Compound	Case	Method	Remark	0 K thermochemical limit for the reaction [eV]
the gas-phase dissociative ionization e⁻ + Zr(OMe)4(OMe2) → Zr(OMe)3(OMe2)⁺ + OCH3 + 2 e⁻	-	PBE0-D3(BJ)//ωB97X-D3(BJ)	not checked against measurements	8.85
gas-phase dissociative electron attachment e⁻ + TiEt4 → TiEt3⁻ (rearranged) + C2H5	-	ωB97M-V//ωB97X-D3(BJ)	not checked against measurements; a ground state's spin is unsure	2.03
gas-phase dissociative ionization e⁻ + AlH2(NMe2) → AlH2 + NMe2⁺ (rearranged) + 2 e⁻	-	CCSD(T)//ωB97X-D3(BJ)	not checked against measurements	9.86
gas-phase dissociative ionization e⁻ + Sb(NEtMe)2(OH) → Sb(NEtMe)2⁺ + OH + 2 e⁻	-	ωB97M-V//ωB97X-D3(BJ)	not checked against measurements	9.61
gas-phase dissociative ionization e⁻ + S(NEt2)2 → S(NEt2)⁺ + NEt2 + 2 e⁻	-	ωB97M-V//ωB97X-D3(BJ)	not checked against measurements	9.42
the gas-phase dissociative ionization e⁻ + MoCl5(NiPr2) → MoCl4(NiPr2) + Cl⁺ + 2 e⁻	-	ωB97M-V//ωB97X-D3(BJ)	not checked against measurements; spin-contaminated	13.88
[M − Cl]⁻ channel of gas-phase DEA to M = WCl5(py), yielding WCl4(py)⁻	py: pyridine	ωB97M-V//ωB97X-D3(BJ)	not checked against measurements	0.56
gas-phase ion-pair formation e⁻ + TeCl(NHtBu) → TeCl⁻ + NHtBu⁺ (rearranged) + e⁻	-	B2GP-PLYP-D3(BJ)//ωB97X-D3(BJ)	not checked against measurements	4.94
gas-phase dissociative electron attachment e⁻ + PtCp2 → PtCp + Cp⁻	-	PBE0-D3(BJ)//ωB97X-D3(BJ)	not checked against measurements	1.64
gas-phase dissociative ionization e⁻ + Nb(NMe2)2 → Nb(NMe2) + NMe2⁺ (rearranged) + 2 e⁻	-	r2SCAN-D4//ωB97X-D3(BJ)	not checked against measurements	9.36
gas-phase ion-pair formation e⁻ + PH(NMe2) → PH⁻ + NMe2⁺ (rearranged) + e⁻	-	CCSD(T)//ωB97X-D3(BJ)	not checked against measurements	7.67
gas-phase dissociative ionization e⁻ + NiCpF → NiF⁺ + Cp + 2 e⁻	-	CCSD(T)//ωB97X-D3(BJ)	not checked against measurements	13.26
gas-phase dissociative electron attachment e⁻ + TiH(iPr)3 → TiH(iPr)2 + iPr⁻	-	r2SCAN-D4//ωB97X-D3(BJ)	not checked against measurements	2.65
the gas-phase dissociative electron attachment e⁻ + Zr(OMe)4(NHMe2) → Zr(OMe)3(NHMe2) + OCH3⁻	-	PBE0-D3(BJ)//ωB97X-D3(BJ)	not checked against measurements	3.23
the gas-phase ion-pair formation e⁻ + NbF5(SMe2) → NbF5⁻ + Me2S⁺ + e⁻	-	r2SCAN-D4//ωB97X-D3(BJ)	not checked against measurements	7.75
gas-phase dissociative electron attachment e⁻ + Y(iPr-fmd)3 → Y(iPr-fmd)2 + iPr-fmd⁻	iPr-fmd: N,N'-diisopropylformamidinato	ωB97M-V//ωB97X-D3(BJ)	not checked against measurements	3.46